- (2×1)-reconstructed Si$_{0.5}$Ge$_{0.5}$(100) surface with one H bonded to each dimer atom and 3.3 HF per nm² added afterward, recoil ejection of F from the surface, kick along the outward normal to the F atom, which has 1 F-Si bond to the surface and is outermost, 1.22 nm² cell at 0 K: r2SCAN molecular dynamics (remark: not checked against measurements; from the kinematics of one elastic head-on hit from behind, so not a sputtering threshold) minimum He ion energy to give the threshold recoil 14.2 eV, minimum Ne ion energy to give the threshold recoil 8.18 eV, minimum Ar ion energy to give the threshold recoil 9.35 eV, minimum Kr ion energy to give the threshold recoil 13.6 eV, minimum Xe ion energy to give the threshold recoil 18.5 eV, minimum electron energy to give the threshold recoil 66.4 keV
- Si(110), with one H on each top Si atom, then modified (H replaced by F: 0.8 per nm²), recoil ejection of F from the surface, kick along the outward normal to the F atom, which has 1 F-Si bond to the surface and is outermost, 1.25 nm² cell at 0 K: r2SCAN molecular dynamics (remark: this method missed its lab check on differences between elements' cohesive energies; from the kinematics of one elastic head-on hit from behind, so not a sputtering threshold) minimum He ion energy to give the threshold recoil 12.0 eV, minimum Ne ion energy to give the threshold recoil 6.91 eV, minimum Ar ion energy to give the threshold recoil 7.90 eV, minimum Kr ion energy to give the threshold recoil 11.4 eV, minimum Xe ion energy to give the threshold recoil 15.6 eV, minimum electron energy to give the threshold recoil 56.6 keV